{"formula": "isolated slab with 5 metal-atom layers built from bulk ferroelectric Pca21 Hf0.5Zr0.5O2 in the (111) orientation", "case": "polar axis: c, ordering: alternate Hf and Zr planes, adsorbate loading per face: 4 HF per 45 Å²", "xc": "r²SCAN+rVV10", "remark": "not checked against measurements", "mean bond length of F bound to 1 cation (at the polarization's negative face) [Å]": 1.96, "mean Bader charge of F bound to 1 cation (at the polarization's negative face) [e]": -0.73, "mean cation–F bond length for 2-coordinate F on the negatively polarized surface [Å]": 2.12, "mean atoms-in-molecules (AIM) charge per F atom bonded to 2 cations at the negative (P−) polar face [e]": -0.76, "mean cation–O bond length for 3-coordinate O on the negatively polarized surface [Å]": 2.10, "mean atoms-in-molecules (AIM) charge per O atom bonded to 3 cations at the negative (P−) polar face [e]": -1.31}